An O atom (bonded to 1 Al at 1.88 Å and 2 Hf at 2.05 to 2.16 Å; 2.8 Å from the defect's centre; 1.7 Å into the amorphous HfO2 from the interface) at an O vacancy (charge +2; 3.1 Å into the amorphous HfO2 from the interface) in a stack of bilayer of a-HfO2 on top of a-Al2O3 was studied in HSE06 ΔSCF (remark: atoms' shifts narrowly missed their lab check; one small model of the interface), where its XPS binding-energy shift of O 1s from the same atom's defect-free value equals 0.87 eV.

A Rh interstitial defect in m-hafnium dioxide (charge -1, atom: O with 1 Rh at 2.02 Å and 3 Hf at 2.10 to 2.19 Å, 2.0 Å from the defect) was studied in PBEsol ΔSCF on r2SCAN geometries (remark: such values missed their lab check), where its ΔE_B(O 1s) relative to the same site in the perfect lattice equals 0.32 eV and its O 1s XPS chemical shift vs. the mean of all oxygen sites in the defect-free crystal equals 0.08 eV.

An O atom (neighbours Ga at 1.84 Å (which has 4 O), Zn at 1.96 Å (4 O), In at 2.15 Å (5 O)) in low-density amorphous InGaZnO4 (5.53 g/cm³) (defect-free, quenched sample 4) was studied in LAK ΔSCF on r2SCAN geometries (remark: not checked against measurements; a learned potential made the glass), where its O 1s BE shift vs. mean O BE of the defect-free film equals -0.39 eV.

An O atom (bonded to C, and to Ru of the surface) of intact adsorbed acetic acid on Ru(0001) with a quarter monolayer of atomic oxygen adsorbed at hcp hollows in a (2×2) arrangement (coverage 0.99 per nm²) was studied in PBEsol ΔSCF on r2SCAN+rVV10 geometries (remark: not checked against measurements), where its O 1s binding energy shift relative to O bonded to C in gas-phase AcOH (work function of the adsorbate-free surface added) equals -0.82 eV.

Within r2SCAN ΔSCF, an O atom (neighbours Zn at 1.91 Å (which has 4 O), Zn at 1.95 Å (4 O), Zn at 1.96 Å (5 O), Zn at 2.34 Å (5 O)) in amorphous mixed oxide of indium, gallium and zinc in the atomic proportions 5:1:6 (defect-free, quenched sample 1) (remark: not checked against measurements; a learned potential made the glass) is found to have an O 1s BE shift vs. mean O BE of the defect-free film of -0.47 eV.

Within PBEsol ΔSCF on r2SCAN geometries, a Cl atom occupying an O lattice site in cubic yttrium(III) oxide [Ia-3, No. 206] (charge +1, atom: O with 4 Y at 2.14 to 2.36 Å, 4.7 Å from the defect) (remark: such values missed their lab check) is found to have a binding-energy shift of the O 1s photoemission peak from its position in the defect-free material of 0.53 eV.

Within RPBE ΔSCF on r2SCAN+rVV10 geometries, an O atom (bonded to C, and to Ru of the surface; one of 2 alike) of intact adsorbed CoCp(CO)2 on bare RuAl (110) substrate (coverage 1.00 per nm²) (remark: not checked against measurements) is found to have a core-level O 1s binding-energy shift (relative to O bonded to C in gaseous CoCp(CO)2, after adding the adsorbate-free surface's work function) of -3.42 eV.

Within r2SCAN ΔSCF on r2SCAN+rVV10 geometries, an O atom (in ClMoO2; bonded to Mo, and to Ga of the surface; accepting an H bond from O) of the adsorbed product of the step O-H* + MoO2Cl2 → O-MoO2Cl* + HCl on hydroxylated β-Ga2O3(010), with 5.8 terminal OH and 5.8 bridging OH per nm² (coverage 0.73 per nm²) (remark: not checked against measurements; the product may have lower forms) is found to have an O 1s binding energy shift relative to O bonded to Mo in gas-phase MoO2Cl2 of -2.18 eV, an O 1s CLS in the initial-state approximation, relative to O bonded to Mo in isolated MoO2Cl2 molecules of -0.76 eV and a final-state relaxation contribution to the O 1s chemical shift from oxygen bonded to molybdenum in the free MoO2Cl2 molecule of -1.42 eV.

An O atom (bonded to 1 Si at 1.60 Å and 1 Zn at 1.91 Å with an angle of 124°; 3.2 Å from the defect's centre; 0.1 Å into the amorphous SiO2 from the interface) at an O vacancy with added 2 F (charge 0; 1.5 Å into the amorphous InGaZnO4 from the interface) in a stack of model 2 of the amorphous SiO2/amorphous InGaZnO4 heterostructure was studied in HSE06 ΔSCF (remark: atoms' shifts narrowly missed their lab check; one small model of the interface; includes a wider rearrangement of the stack), where its XPS binding-energy shift of O 1s from the same atom's defect-free value equals -0.68 eV.

Within LAK ΔSCF on r2SCAN geometries, an O atom (of a hydroxyl; neighbours In at 2.24 Å (which has 5 O), In at 2.25 Å (6 O), In at 2.37 Å (6 O); H at 0.993 Å; 0.99 Å from the defect) at interstitial H (charge -1; as a hydroxyl; nearest metals In at 2.6 Å, In at 2.8 Å, In at 2.9 Å, Ga at 3.0 Å and In at 3.1 Å) in amorphous mixed oxide of indium, gallium and zinc in the atomic proportions 2:2:1 (remark: a learned potential made the glass; the structure isn't a minimum in HSE06; metals trap two of the electrons, and in HSE06 such forms are almost never as stable as charge +1; includes a lasting rearrangement of the glass; without the cell's charged background, about 0.2 eV higher per unit of positive charge) is found to have an O 1s BE shift vs. mean O BE of the defect-free film of 1.22 eV.

Within HSE06 ΔSCF on r2SCAN+rVV10 geometries, an O atom (in H2HfO2; bonded to H and Hf; one of 2 alike) of the adsorbed product of the step O-H* + O-Hf(OH)3* → (O)2Hf(OH)2* + H2O (earlier: HfCl4 binds at O-H and loses Cl as HCl, then H2O replaces the grafted group's Cl with OH, releasing HCl (three times)) on amorphous SiO2 with 4.1 OH per nm² (coverage 0.69 per nm²) (remark: not checked against measurements; one small patch, and a learned potential made the glass; the surface is metastable, as it has a lower form; the product may have lower forms) is found to have a shift in O 1s core ionisation energy relative to oxygen attached to 2 H in H2O gas of -1.96 eV.

Within r2SCAN ΔSCF, an O atom (bonded to 2 Hf at 1.92 to 1.96 Å with an angle of 110°; 2.4 Å into the monoclinic HfO2(001) from the electrode's outer plane) in a stack of monoclinic HfO2(001) film with TaC(001) top and bottom electrodes (remark: atoms' shifts narrowly missed their lab check; one small model of the interface; the shift's zero is unsure by a few tenths of an eV) is found to have an O 1s BE shift (reference: mean peak position in monoclinic HfO2(001), 3–5.5 Å from the metal) of -0.94 eV.

Within HSE06 ΔSCF on r2SCAN geometries, an O atom (neighbours Ga at 1.86 Å (which has 4 O), Zn at 1.94 Å (4 O), In at 2.14 Å (5 O)) in amorphous In-Ga-Zn oxide (In:Ga:Zn = 1:3:2) (defect-free, quenched sample 5) (remark: not checked against measurements; a learned potential made the glass) is found to have an O 1s BE shift vs. mean O BE of the defect-free film of -0.28 eV.

Within r2SCAN ΔSCF, an O atom (bonded to 1 Ti at 1.80 Å and 2 Hf at 2.08 to 2.21 Å; bonded to the added Ti; 3.9 Å into the amorphous HfO2 from the electrode's outer plane) at Ti on Hf's site (2.6 Å into the amorphous HfO2 from the electrode's outer plane) in a stack of TiN(001)/a-HfO2/TiN(001) (+5.2 O/nm²) (remark: atoms' shifts narrowly missed their lab check; one small model of the interface; the stack has a lower, rebuilt form; the shift's zero is unsure by a few tenths of an eV) is found to have an O 1s binding energy shift with respect to the average in defect-free amorphous HfO2 at 3–5.5 Å from the metal of -0.37 eV.

An O atom (neighbours Ga at 1.81 Å (which has 4 O), Ga at 1.85 Å (4 O), Zn at 1.95 Å (4 O)) in amorphous mixed oxide of indium, gallium and zinc in the atomic proportions 2:1:2 (defect-free, quenched sample 1) was studied in LAK ΔSCF on r2SCAN geometries (remark: not checked against measurements; a learned potential made the glass), where its O 1s BE shift vs. mean O BE of the defect-free film equals 0.39 eV.

Within HSE06 ΔSCF, an O atom (bonded to 3 Hf at 2.00 to 2.65 Å; 3.8 Å from the defect's centre; 4.2 Å into the amorphous HfO2 from the interface) at a regular Hf atom (as a self-trapping site) (charge -2; 2.0 Å into the amorphous HfO2 from the interface) in a stack of bilayer of a-HfO2 on top of a-SiO2 (remark: atoms' shifts narrowly missed their lab check; one small model of the interface; includes a wider rearrangement of the stack) is found to have a XPS binding-energy shift of O 1s from the same atom's defect-free value of -0.75 eV.